Simulation summary

- CuInSn (P4/nmm): PBEsol direction-averaged resistivity scaling figure of merit (ρ0λ) 10.08 10⁻¹⁶ Ω m², ρ0λ within the basal plane 9.737 10⁻¹⁶ Ω m², c-axis resistivity–mean free path product 10.83 10⁻¹⁶ Ω m², Poisson's ratio (Hill) 0.336, longitudinal wave speed cL in a polycrystal 3.681 km/s, transverse elastic wave velocity in the polycrystal 1.829 km/s